crystal  space group  theory  spin splitting of the valence band [meV]
trigonal Mo1 Se2 Te4 W2  P3m1, #156  r²SCAN with spin–orbit coupling  480